First-principles data

gaseous Cu(PF3), name: (trifluorophosphine)copper; ωB97M-V//ωB97X-D3(BJ); Cu 4s share of the orbital emptied by vertical ionization: 72 %; P 3s share of the orbital emptied by vertical ionization: 12 %; share of the orbital emptied by vertical ionization that lies outside the free atoms' occupied shells: 12 %; root-mean-square radius of the orbital emptied by vertical ionization: 1.8 Å